Computed values

HSE06 predicts that Ge substituting for Ga in Ni2AuGa (P4/mmm) (1 in 8) has an energy of substitution of 0.47 eV.
PBEsol predicts that a vanadium substitutional on Pd in MoSi2-type Ti₂Pd (I4/mmm) (site fraction 1/9) has an energy of substitution of 1.70 eV.
OFR2 gives O_N (next to 4 Sc and 2 Y) in YSc₆InN₈ (C2/m) (site fraction 1/16) (remark: doubtful: it includes the strain energy of another functional's geometry) an energy of substitution of -2.80 eV.
PET-OMat-S (machine-learned potential) gives Sb_Cd (site 2 of 6) in Cd₃ZnS₃Te (P1) (site fraction 1/12) an energy of substitution of 1.80 eV.
HSE06 predicts that Al_Si (site 1 of 3) in NbTi₅Si₆ (Immm) (site fraction 1/12) has an energy of substitution of 0.25 eV.
optPBE-vdW gives Te_Se in Ti₃Se (P1) (site fraction 1/8) (remark: doubtful: it includes the strain energy of another functional's geometry) an energy of substitution of 1.27 eV.
WC gives Au_Cu in copper(III) fluoride (R3̄c) (site fraction 1/8) (remark: doubtful: it includes the strain energy of another functional's geometry) an energy of substitution of 1.45 eV.
vdW-DF3-opt1 gives W substituting for Ti in ZrTi2H4 (Fd-3m) (1 in 16) (remark: doubtful: it includes the strain energy of another functional's geometry) an energy of substitution of 1.27 eV.
HSE06+D3(BJ) gives Te_S in tin disulfide (C2/m) (site fraction 1/24) (remark: doubtful: it includes the strain energy of another functional's geometry) an energy of substitution of 0.76 eV.
r2SCAN+SOC gives Al_Zn (site 2 of 3) in CaMg₂Zn₉ (C2/m) (site fraction 1/27) (remark: doubtful: it includes the strain energy of another functional's geometry) an energy of substitution of 0.24 eV.
HSE06 predicts that Sr_La (13-fold site) in La₆CoTe₂ (P31m) (site fraction 1/18) (remark: doubtful: the cells may differ in a second way, such as a distortion that only some of them made, so their differences needn't come from the stated change) has an energy of substitution of 0.49 eV.
r2SCAN predicts that B-site Zn in NaBH4 (sodium tetrahydridoborate) (P42/nmc) (1 out of 8) has an energy of substitution of 4.71 eV.
r2SCAN gives Al_Co in CdCo₂F₆ (P3̄1m) (site fraction 1/6) an energy of substitution of -3.94 eV.
r2SCAN predicts that Ca_Au in auricupride (AuCu₃) (site fraction 1/8) has an energy of substitution of 1.08 eV.
optPBE-vdW gives In_Po in PoSe₃ (Im3̄m) (site fraction 1/16) (remark: doubtful: the k-mesh, or the interpolation on it, may be too coarse) an energy of substitution of -1.17 eV.
HSE06 predicts that Zr_Ta in MAX-phase Ta₂GaC (site fraction 1/16) has an energy of substitution of -0.58 eV.
r2SCAN+D3(BJ) predicts that Se_S (site 2 of 3) in wurtzstannite copper zinc germanium sulfide (site fraction 1/16) has an energy of substitution of 0.51 eV.
PBEsol predicts that Al_Ge (site 2 of 2) in ordered V₃Sn₀.₂₅Ge₀.₇₅ (Pmmm) (site fraction 1/6) has an energy of substitution of 0.99 eV.
HSE06 gives Se_N (site 3 of 3) in Y₂C₃N₆ (C2/m) (site fraction 1/18) an energy of substitution of 3.84 eV.
MACE-MPA-0 (machine-learned potential) predicts that Zn_Al in CdAl₂Te₄ (P4̄2m) (site fraction 1/8) has an energy of substitution of 0.27 eV.
r2SCAN gives B_C (site 1 of 3) in Nb₆C₃N (R3) (site fraction 1/12) an energy of substitution of 0.51 eV.
PBEsol gives Zn_Al in In₂AlBP₄ (Amm2) (site fraction 1/4) an energy of substitution of 1.08 eV.
HSE06 gives Sr substituting for Ra in RaHfO3 (Pm-3m) (1 in 8) (remark: doubtful: it includes the strain energy of another functional's geometry) an energy of substitution of -0.27 eV.
PET-OMat-S+D3(BJ) (machine-learned potential) predicts that Hf substituting for Ta in ZrTaN3 (Pnma) (1 in 8) has an energy of substitution of -0.23 eV.